Simulation summary

| crystal | system | theory | remark | passivation reaction energy (negative if exothermic) exchanging atoms with grey As and Si (Fermi level at mid-gap of Si) [eV] |
|---|---|---|---|---|
| threefold-coordinated As bonded to two N and one O, in place of a Si dangling bond, near the Si4O5N2/Si(001) interface | z = 4.1 Å into amorphous Si4O5N2, with z = 0 at interface 1 | HSE | one site in one model; not checked against measurements | 2.42 |